| Compound | Case | Method | Remark | ¹⁷O quadrupole coupling C_Q (eQV_zz/h) [MHz] | Asymmetry η_Q of the quadrupole coupling tensor |
|---|---|---|---|---|---|
| non-crystalline In-Ga oxide of metal composition In:Ga = 1:2 | O atom (bonded to 2 In and 2 Ga; to 1 In and 2 Ga without the defect; 2.49 Å from the defect) at an O vacancy holding one H (charge -1; as H on metal; the missing O was bonded to 2 In and 1 Ga; nearest metals In at 1.9 Å, In at 1.9 Å, Ga at 1.9 Å, In at 3.3 Å and Ga at 3.5 Å) | r2SCAN | such values missed their lab check; a learned potential made the glass; metals trap two of the electrons, and in HSE06 such forms are almost never as stable as charge +1 | 1.63 | 0.69 |